Simulation summary

Li4Sr4Ga3AlN8 in #2 by r²SCAN -> ε_elec from r2SCAN 5.48
Ba2GaSbO6 in #225 by r²SCAN -> ε_elec from r2SCAN 4.57
Si37C35 in #156 by r²SCAN -> ε_elec from r2SCAN 6.88
Tl4TiS4 in #215 by r²SCAN -> ε_elec from r2SCAN 8.11
Cu2InGaS4 in #121 by r²SCAN -> ε_elec from r2SCAN 7.92
Cs2MgGeTe2Se2 in P-421m by r²SCAN -> ε_elec from r2SCAN 5.25
Ti2OsIr2Ge2 in R3m by r²SCAN -> ε_elec from r2SCAN 23.24
Ba3IF5 in #129 by r²SCAN -> ε_elec from r2SCAN 2.71
NaLiBe3O4 in #87 by r²SCAN -> ε_elec from r2SCAN 2.75
Ba23HgSb8(BO3)8 in P3m1 by r²SCAN -> ε_elec from r2SCAN 5.25
LiPbGaF6 in #163 by r²SCAN -> ε_elec from r2SCAN 2.48
MgNiIn4Al4F30 in #2 by r²SCAN -> ε_elec from r2SCAN 2.31
ordered Sn0.5Si0.5S2 in #82 by r²SCAN -> ε_elec from r2SCAN 5.11
Yb2ScTaO6 in #146 by r²SCAN -> ε_elec from r2SCAN 9.75
ordered Hf0.25Zr0.75O2 in #2 by r²SCAN -> ε_elec from r2SCAN 4.78
Li3Ba5Ag2Te5F5 in P-4 by r²SCAN -> ε_elec from r2SCAN 4.87
cubic perovskite CsCdBr3 in #221 by r²SCAN -> ε_elec from r2SCAN 3.76
Be3ZnPo4 in #215 by r²SCAN -> ε_elec from r2SCAN 8.99
HgBe2Se3 in #9 by r²SCAN -> ε_elec from r2SCAN 7.01
CuAlGe2N4 in Pc by r²SCAN -> ε_elec from r2SCAN 5.85
AlVO4 in #152 by r²SCAN -> ε_elec from r2SCAN 2.92
Fr2Si4O9 in #176 by r²SCAN -> ε_elec from r2SCAN 2.98
KLi2P in #59 by r²SCAN -> ε_elec from r2SCAN 5.01
TeF6 in #148 by r²SCAN -> ε_elec from r2SCAN 2.02